First-principles data

- tetragonal Pb$_{2}$ZrTiO$_{6}$ (lead zirconium titanium oxide) (P4/mbm): LDA+U (remark: doubtful: it includes the strain energy of another functional's geometry) energy relative to the I4/m order 6.271 meV/atom
- tetragonal Sr$_{2}$HfSnO$_{6}$ (strontium hafnium tin oxide) (P4/mcc): DFT-LDA (remark: doubtful: it includes the strain energy of another functional's geometry) energy relative to the I4/m order 5.582 meV/atom
- La2ScAlO6 (P4/mcc): LAK (remark: doubtful: it includes the strain energy of another functional's geometry) energy relative to the I4/m order 24.64 meV/atom
- Sr2ZrTiO6 (P4/mcc): PW91 energy relative to the I4/m order 12.51 meV/atom